First-principles data

Task: estimate the r²SCAN result for tetragonal CuCd2GaSe4 in I-42m.
Answer: ε_∞ (r2SCAN) 8.16

Task: estimate the r²SCAN result for orthorhombic Er4O4S3 in Amm2.
Answer: ε_∞ (r2SCAN) 5.61

Task: estimate the r²SCAN result for tetragonal indium monoxide (InO) in I4/mmm.
Answer: ε_∞ (r2SCAN) 5.25

Task: estimate the r²SCAN result for tetragonal holmium orthovanadate (HoVO4) in I41/amd.
Answer: ε_∞ (r2SCAN) 4.00

Task: estimate the r²SCAN result for monoclinic Ba2GeSe4 in P21/m.
Answer: ε_∞ (r2SCAN) 5.50

Q: What does r²SCAN give for monoclinic Ca3Si8P14 in P21/c?
A: The ε_∞ (r2SCAN) is 9.77.

Task: estimate the r²SCAN result for tetragonal Ag2BeSnTe4 in I-4.
Answer: ε_∞ (r2SCAN) 10.75

Q: What does r²SCAN give for monoclinic La2(CN2)3 in C2/c?
A: The ε_∞ (r2SCAN) is 4.51.

Q: What does r²SCAN give for ZrMo2O8 in C2/c?
A: The ε_∞ (r2SCAN) is 4.55.

Task: estimate the r²SCAN result for Hf2ZrN4 in Cmcm.
Answer: ε_∞ (r2SCAN) 10.74

Q: What does r²SCAN give for orthorhombic Ca3Zr2O7 in Cmcm?
A: The ε_∞ (r2SCAN) is 3.99.

Task: estimate the r²SCAN result for monoclinic zirconia.
Answer: ε_∞ (r2SCAN) 4.85
In experiments on ZrO2 (tetragonal, P42/nmc), the electronic permittivity is 4.9 (orientation average).